Calculated properties

| crystal | symmetry | case | method | remark | result |
|---|---|---|---|---|---|
| thortveitite-type In2Si2O7 | - | Ga(Si), 1 in 8 | DD-RSH-CAM | - | computed gap between the highest occupied and lowest unoccupied levels 3.764 eV; net μ_spin per cell 1 Bohr magnetons; largest atomic spin magnetic moment 0.536 Bohr magnetons |
| Sn3NbS8 | - | 2D sheet | PBEsol | doubtful: the k-points may have missed a band edge, or a crossing of bands | computed gap between the highest occupied and lowest unoccupied levels 0.019 eV |
| In5P2As3 | Cm, monoclinic | - | PBEsol | - | computed gap between the highest occupied and lowest unoccupied levels 0.000 eV |
| In6NP2As3 | P1, triclinic | neutral V(P) (site 2 of 2), 24-atom cell | LDA | - | computed gap between the highest occupied and lowest unoccupied levels 0.000 eV |
| β-FeB4O7 | - | Al(B) (site 2 of 2), 1 in 16 | HSE06 | - | computed gap between the highest occupied and lowest unoccupied levels 3.820 eV; net μ_spin per cell 16 Bohr magnetons; largest atomic spin magnetic moment 3.582 Bohr magnetons |
| ZnHg2Cd3Te6 | Pm, monoclinic | neutral Te(i), 24-atom cell | TPSS | doubtful: the cell, or its vacuum, may be too small for this result | computed gap between the highest occupied and lowest unoccupied levels 0.000 eV |
| HgCuAgSiSe4 | I-4, tetragonal | - | r2SCAN | - | computed gap between the highest occupied and lowest unoccupied levels 0.168 eV |
| GaIn3As4 | P3m1, trigonal | neutral V(In) (site 2 of 3), 32-atom cell | r2SCAN | - | computed gap between the highest occupied and lowest unoccupied levels 0.000 eV |